DFT results

CH$_3$F on Rh(100)
functional: r2SCAN+rVV10//rev-vdW-DF2
remark: the same calculation in rev-vdW-DF2 missed its lab check on binding energies
G$_{ads}$ (harmonic), 10 Pa, 200 °C: 0.62 eV
G$_{ads}$ (harmonic), 10 Pa, 300 °C: 0.81 eV
G$_{ads}$ (harmonic), 10 Pa, 400 °C: 1.00 eV

alpha-Al$_2$O$_3$ [R$\bar{3}$c, rhombohedral], $\mathrm{Zr_{Al}}$–$\mathrm{C_{O}}$ complex, charge 0, spin 1/2, about C1 symmetry, nucleus: O with 3 Al at 1.84 to 1.98 Å and 1 Zr at 2.08 Å, 4.05 Å from the atom with the most spin
functional: DFT-HSE06
integrated p spin density inside the atomic PAW sphere: 0.022 electrons

a-GaZnO (Ga:Zn = 1:2), Ga atom (bonded to 4 O; to 5 O without the defect; 2.51 Å from the defect) at an O vacancy with one H 2.8 Å away (charge -1; as H on metal; the missing O was bonded to 3 Ga; the metals nearest to the vacant site are Ga at 1.5 Å, Ga at 1.6 Å, Ga at 2.5 Å, Zn at 3.3 Å and Zn at 3.7 Å)
functional: DFT-r2SCAN
remark: such values missed their lab check; a learned potential made the glass; metals trap two of the electrons, and in HSE06 such forms are almost never as stable as charge +1
C_Q(⁷¹Ga): -20.8 MHz
asymmetry parameter η of the electric field gradient tensor: 0.53

B on Ge's site with added H near the interface of GeO2 on Ge(001), 3.6 Å into the Ge from interface 1
functional: TASK
remark: one site in one model; the same calculation in HSE06 missed its lab check
defect level (0/-1) above E$_V$ of germanium: 0.39 eV
defect level (-1/-2) above E$_V$ of germanium: 0.58 eV

ZrSiO4 [I41/amd], N on O's site next to a vacancy of O, charge 0, spin 1/2, about Cs symmetry, nucleus: N with 1 Si at 1.64 Å and 2 Zr at 2.11 to 2.12 Å, part of the defect, 1.64 Å from the atom with the most spin
functional: r2SCAN on HSE06 geometries
remark: this charge is never the stable one; in a test radical the isotropic part was over 25% off the all-electron value
¹⁴N isotropic hyperfine coupling constant: 17.5 MHz
¹⁴N anisotropic hyperfine constant b (A∥ = a + 2b): 6.47 MHz

wurtzite zinc monoxide [P6₃mc], Tc-on-Zn substitution, spin-polarized, total moment 2 μB at charge state +3 and 1 μB at charge state +2
functional: HISS + one-dimensional multiphonon theory with HSE06 coupling
remark: the spin is unsure; from an extrapolated curve; other routes probably dominate; depends on where the coupling is taken; such values missed their lab check badly, and real capture can be far faster
direct multiphonon electron capture cross-section at 300 K, charge state +3: 1.1e-18 cm²

polar orthorhombic (Pca21) HfO2 with Al on 3.12% of the cation sites, Y on 3.12% of the cation sites and compensating vacancies on 1.56% of the O sites, stress-free, one quasi-random Hf30AlYO63 cell
functional: DFT-r2SCAN
remark: not checked against measurements
average ion-clamped dielectric constant ε$_∞$: 4.60

BCl$_3$ adsorbed on GaN(0001) with 3/4 ML F (three F per four top Ga atoms), molecular adsorbate, areal density 0.95 nm⁻²
functional: r2SCAN+rVV10
remark: the slab has an unscreened polarization field; a bond of the surface opens
E$_{def}$,surf: 1.73 eV
molecular deformation energy on adsorption: 1.85 eV
interaction energy between the deformed adsorbate and the deformed surface: -5.54 eV
non-local dispersion part of the adsorption energy: -0.43 eV
adsorption-induced change in zero-point energy: 0.04 eV
harmonic wavenumber of the highest-frequency adsorbate mode: 975 cm^-1

reaction Ir(MeCp)(cod)* → Ir(cod)* + (MeCp)* on Ir(111) precovered with 7.4 O per nm², 1.61 nm² cell, cod: 1,5-cyclooctadiene
functional: optB88-vdW//rev-vdW-DF2
remark: the same calculation in rev-vdW-DF2 missed its lab check on clean surfaces' barriers; DFT didn't follow the whole path; it binds differently on the clean surface; the clean surface's value is doubtful
transition-state destabilization relative to the clean surface, both energies referenced to the gas (positive = less stable): 0.36 eV

indium vacancy with 2 incorporated hydrogen atoms near the interface of amorphous HfO$_2$ on amorphous In$_2$O$_3$, at a depth of 3.0 Å in amorphous In$_2$O$_3$ from interface 1
functional: DFT-HSE06
remark: one site in one model; includes a wider rearrangement of the stack; not checked against measurements
E$_{bind}$ (>0 if bound) with respect to 2 separate H_i at 4.9 Å inside a-In$_2$O$_3$, E$_F$ at the a-In$_2$O$_3$ valence-band maximum: -0.84 eV
binding energy of 2 H atoms relative to separate interstitials 4.9 Å into amorphous In$_2$O$_3$ (positive if bound), Fermi level in the middle of the amorphous In$_2$O$_3$ band gap: -0.57 eV
binding energy relative to 2 separated H interstitials 4.9 Å deep in amorphous In$_2$O$_3$ (positive for binding), with the Fermi level at the a-In$_2$O$_3$ CBM: 0.58 eV

baddeleyite-type HfO$_2$, $\mathrm{Nb_{Hf}}$–$\mathrm{La_{Hf}}$ complex, charge +2, spin 1, about C1 symmetry, nucleus: O with 1 O at 2.09 Å and 4 Hf at 2.20 to 2.51 Å, 8.06 Å from the atom with the most spin
functional: PBEsol on HSE06 geometries
isotropic hyperfine interaction with the oxygen-17 nucleus: -26.0 MHz
anisotropic part b of the ¹⁷O hyperfine interaction (A∥ = a$_{iso}$ + 2b): -32.6 MHz
¹⁷O quadrupole coupling constant: -5.84 MHz
net unpaired spin inside the atomic Voronoi polyhedron: 0.414 electrons

cubic BAs [F$\bar{4}$3m, cubic], $\mathrm{C_{As}}$–$\mathrm{As_{B}}$ complex, lowest-energy configuration for each charge state
functional: DFT-HSE06
remark: not checked against measurements
lowest principal value of the elastic dipole tensor for q = -1, E$_F$ = E$_{VBM}$ (positive = expansive): -5.1 eV
P$_2$ (principal elastic dipole components ordered P$_1$ ≤ P$_2$ ≤ P$_3$, positive = expansive), q = -1, E$_F$ = E$_{VBM}$: -5.1 eV
largest principal elastic dipole component, q = -1, Fermi level referenced to and set at the VBM (positive sign for lattice dilation): 12.0 eV